DFT results

At the r²SCAN+U level, Cr₂Lu₂O₇ [I4₁/a, No. 88] shows a ρ of 7.88 g/cm^3 and an energy relative to competing phases of 29 meV per atom.